InPt2Sc (P4/mmm, No. 123) was studied in PET-MAD-S 1.6 (machine-learned potential) (remark: without LO-TO splitting), where its highest-frequency Γ mode without LO–TO splitting equals 278 cm⁻¹. Al4P3Sb (R3m) (+1.2% uniaxial strain along [0001]) was studied in PBEsol (remark: without LO-TO splitting), where its highest-frequency Γ mode without LO–TO splitting equals 428 cm⁻¹. Within SevenNet-0 (machine-learned potential), Zn2Hg2SeS3 (P1) (remark: without LO-TO splitting) is found to have a highest-frequency Γ mode without LO–TO splitting of 304 cm⁻¹. A15 AuNb3 (+3% (111) biaxial strain, out-of-plane dimension fixed) was studied in PET-OMat-S (machine-learned potential) (remark: without LO-TO splitting), where its highest-frequency Γ mode without LO–TO splitting equals 219 cm⁻¹. Within WC, RuBa2H6 (Fm-3m, No. 225) (remark: without LO-TO splitting) is found to have a highest-frequency Γ mode without LO–TO splitting of 1725 cm⁻¹. Within LDA, ZnNi2V (P4/mmm, No. 123) (remark: without LO-TO splitting) is found to have a highest-frequency Γ mode without LO–TO splitting of 318 cm⁻¹. Ba3Mg2Cu2Bi4 (P-3m1) was studied in PBEsol (remark: without LO-TO splitting), where its highest-frequency Γ mode without LO–TO splitting equals 231 cm⁻¹. Sn2CdBaTe4 (P2/m, No. 10) was studied in PET-OMAD-S (machine-learned potential) (remark: without LO-TO splitting), where its highest-frequency Γ mode without LO–TO splitting equals 128 cm⁻¹. TaNbSn (I4mm) was studied in PBEsol (remark: without LO-TO splitting), where its highest-frequency Γ mode without LO–TO splitting equals 214 cm⁻¹. Within rev-vdW-DF2, BaSr2CaTe4 (P2/m) (remark: without LO-TO splitting) is found to have a highest-frequency Γ mode without LO–TO splitting of 171 cm⁻¹. SnCd2K2Te4 (C2/m, No. 12) was studied in PBEsol (remark: without LO-TO splitting), where its highest-frequency Γ mode without LO–TO splitting equals 162 cm⁻¹. Cu4CaAs2 (R-3m, No. 166) was studied in PBEsol (remark: without LO-TO splitting), where its highest-frequency Γ mode without LO–TO splitting equals 220 cm⁻¹. TaNbWRu (P4mm) was studied in SevenNet-0 (machine-learned potential) (remark: without LO-TO splitting), where its highest-frequency Γ mode without LO–TO splitting equals 187 cm⁻¹. Within r²SCAN+D3(BJ), IrNaCs2Cl6 (Fm-3m, No. 225) (uniaxial [110] strain of -0.8%) (remark: without LO-TO splitting) is found to have a highest-frequency Γ mode without LO–TO splitting of 334 cm⁻¹. Within PBEsol, PdPt3Y2Si2 (P3m1, No. 156) (remark: without LO-TO splitting) is found to have a highest-frequency Γ mode without LO–TO splitting of 293 cm⁻¹. Within PET-OMat-S (machine-learned potential), Ni3InSn2 (P6/mmm) (-1.5% biaxial strain in the (0001) plane) (remark: without LO-TO splitting) is found to have a highest-frequency Γ mode without LO–TO splitting of 257 cm⁻¹.